First-principles data

compound, symmetry, theory, B0 [GPa], observed
Fe3Pt4Ga, Pmmm, r2SCAN, 209, -
TiTa6W5, Immm, r²SCAN+rVV10, 243, -
ZrAl31Bi16Sb16, C2, r²SCAN+rVV10, 51, -
GdHg3, P63/mmc, r2SCAN, 67, -
ZrTiIr, P4/nmm, r2SCAN, 170, -
Pr3Ru2Ge2, Pbcm, r2SCAN, 94, -
Pr2Pt4Zn3, Cmce, r²SCAN+rVV10, 134, -
Na2Re3Se6, C2/c, r²SCAN+rVV10, 41, -
Zr6ZnGa, Pm-3, r2SCAN, 103, -
BaNi2(AsO4)2, R-3, r²SCAN+U+rVV10, 75, -
PbTe2, I4/mcm, r²SCAN+rVV10, 44, -
Ag2ZnGeTe4, I-4, r2SCAN, 46, -
Nb5W4, I4/mmm, r2SCAN, 229, -
KMgAs, P4/nmm, r2SCAN, 30, -
trifluorobromomethane, P21/c, r²SCAN+rVV10, 9, -
Y6Bi5Te, C2/m, r²SCAN+rVV10, 62, -
Ta2Ni3S8, Pbam, r2SCAN, 37, -
Ca2Cu4GaSi3, P4mm, r2SCAN, 95, -
TeSe, P1, r2SCAN, 15, -
NaSbSe2, R-3m, r2SCAN, 40, -
Fe4Ni, R-3m, r²SCAN+rVV10, 186, "Fe0.8Ni0.2 (alloy, ε (hcp), P63/mmc): bulk modulus 171.8 GPa (high-pressure phase, extrapolated to zero pressure, diamond-anvil XRD)"
Mn2Co3Al, P-3m1, r2SCAN, 199, -
NbNi12Ga3, P4/mmm, r2SCAN, 210, -
YMgAg, P-62m, r2SCAN, 62, -